DFT results

We ran PET-OMat-S+D3(BJ) (machine-learned potential) on an ultrathin sheet of monoclinic HfS3SeZr (space group Cm) (1-layer slab) and found that its cleaving energy is 0.41 J/m^2.
We ran GGA-PBEsol on orthorhombic IrPt (010) (space group Pmmn) (7.7 Å thin film) and found that its surface energy γ is 2.77 J/m^2.
When the point defect N_O in Ga2O4Zn spinel (doped with 12.5% nitrogen) is calculated with DFT-LDA, the computed largest energy gap near the Fermi level is 1.597 eV and the computed HOMO-LUMO gap is 0.000 eV.
When the neutral point defect V_Nb (6-fold site) in monoclinic CN3Nb3SiZr2 (space group Cm) (relative to the pure elements, supercell of 30 atoms) is calculated with GGA-PBE (remark: doubtful: it includes the strain energy of another functional's geometry), the formation enthalpy is 1.68 eV.